Computed values

gaseous SbMe2(OSiMe3)⁻, doublet, anion of: dimethyl(trimethylsiloxo)antimony by ωB97X-D3(BJ) (remark: the ion is at best metastable) -> center-to-ligand Sb-C separation 2.152 Å, Sb-O internuclear distance 2.486 Å, C-Sb-C bond angle 95 deg, smallest C–Sb–O bond angle 80 deg, largest angle subtended at Sb by C and O 82 deg